Calculations on cubic IrVTa2 in Fm-3m with r²SCAN yield a net spin moment of 0.00 μB per atom.
Calculations on monoclinic Hf5ScN3 in C2/m with r²SCAN yield a G of 95 GPa and a Young's modulus of 244 GPa.
With r²SCAN, we obtain for monoclinic LiSO3Cl in C2/m an enthalpy of formation of -1.56 eV atom⁻¹.
With r²SCAN, we obtain for BaSO3 in P21/m an atomic volume of 16.4 Å^3/atom.
Calculations on the (10-10) face of hexagonal Al3OsCa2 in P6_3/mmc with r²SCAN yield a γ_surf of 0.98 J m-2.
Calculations on a neutral Ag monovacancy in monoclinic In2Ag2SeS3 in C2 (Ag-rich conditions) with r²SCAN+rVV10 yield an E_form of 0.91 eV.
With HSE06+D3, we obtain for orthorhombic NaSi2N3 in Cmc2_1 a calculated smallest direct gap of 6.11 eV, a ρ_calc of 3.27 g/cm^3 and an energy above the lowest-energy combination of other phases of -144 meV per atom.
With the study of a defect (r²SCAN, against HSE06's band edges, with one trapped carrier's self-interaction removed), we obtain for Sr on the In site in tetragonal AlIn2P3 in I-4m2 a mid-gap defect formation energy in the most favourable chemical-potential limit of 2.07 eV and a defect formation energy at mid-gap on the lowest-energy site under the most favorable growth conditions of 2.07 eV.
Calculations on tetragonal ZnCdTe2 in P-4m2 with HSE06 with spin-orbit coupling where it matters, averaged at 300 K, over all directions yield a HSE06 mean hole effective mass mh* of 0.45 m₀.
Calculations on orthorhombic Ga16AgZr31 in Fmm2 with r²SCAN yield a calculated band gap Eg of 0.00 eV.
Calculations on CaGd2Ni2Sn7 in Cmmm with r²SCAN yield a G of 27 GPa and a Young's modulus of 72 GPa.
Calculations on monoclinic Mo12TmGd7O48 in Cm with r²SCAN yield an atomic volume of 17.2 Å^3/atom.